DFT results

Q: What does r2SCAN meta-GGA give for HfZrRu2N4 in P2/m?
A: The mean distance from Ru to its 6 nearest neighbours is 2.181 Å.